{"compound": "HfZrO₄", "space_group": "Cmmm, #65", "system": "neutral Zr vacancy (VZr), Zr-rich limit", "method": "DFT (r2SCAN)", "formation enthalpy [eV]": 16.68}
{"compound": "Fe₄Al₃", "space_group": "I4/mmm, #139", "system": "neutral Fe vacancy (VFe), 4e site (0, 0, 0.14), under Fe-rich conditions", "method": "DFT (r2SCAN)", "formation enthalpy [eV]": 1.57}
{"compound": "YCu₂Si₂", "space_group": "I4/mmm, #139", "system": "neutral Si vacancy (VSi), Si-rich limit", "method": "DFT (r2SCAN)", "formation enthalpy [eV]": 2.32}
{"compound": "CrZrF₆", "space_group": "I4/mmm, #139", "system": "neutral Cr vacancy (VCr), Cr-rich limit", "method": "r2SCAN+U", "formation enthalpy [eV]": 1.95}